First-principles data

When Ta on Zr's site next to a vacancy of O in monoclinic ZrO2 (P21/c) (charge -1, on the O site with 4 Zr at 2.15 to 2.27 Å) is calculated with r2SCAN (remark: the vacancy's electrons may be shared out unevenly), the Bader charge of Zr (one atom 2.7 Å from the defect's centre) is 2.42 e, the Bader charge of O (one atom 2.8 Å from the defect's centre) is -1.34 e, the Bader charge of O (one atom 3.1 Å from the defect's centre) is -1.28 e, the Bader charge of O (mean over 2 atoms 3.2 Å from the defect's centre, the lower in value of 2 sorts there) is -1.38 e, the Bader charge of O (one atom 3.2 Å from the defect's centre, the higher in value of 2 sorts there) is -1.31 e and the Bader charge of O (one atom 3.4 Å from the defect's centre) is -1.31 e.